First-principles data

Formula  Space group  System  Functional  Change of the net moment by a vacancy [μB]
Hf4ThC5  R-3m  neutral V(C) center  r²SCAN  0.00
GaHf2N  P6_3/mmc  neutral V(N) center  r²SCAN  0.00
TlIn5Se7  P21/m  neutral In vacancy  r2SCAN+rVV10  0.00
Bi2AuLa  P4/nmm  neutral V(La) center  r2SCAN+rVV10  0.00
wurtzite-derived Zn2PN3  -  neutral V(Zn) center  r2SCAN+rVV10  2
Nb3NaO8  Ibam  neutral V(O) center  r²SCAN  0.00
Al2GeTe  I-42d  neutral V(Al) center  r2SCAN+rVV10  1
Ti2Pd5Pt5  C2/m  neutral Pd vacancy  r²SCAN  0.00
CuInSiS4  I-4  neutral Cu vacancy  r²SCAN  0.00
PtIn6Ga2O8  Fm-3m  neutral O vacancy  r²SCAN  0.00
HgMg3O4  Pmn2_1  neutral V(O) center  r²SCAN  0.00
GaFe8Ta3  P3m1  neutral V(Fe) center  r²SCAN  -0.97
MnBaLi3N3  R-3  neutral V(N) center  r²SCAN  1
MnGe2Se4  Cc  neutral Ge vacancy  r²SCAN  0.15
Ga2GeTe  I-42d  neutral V(Te) center  r²SCAN  0.00
InY6Si2  Immm  neutral V(In) center  r²SCAN  -1.45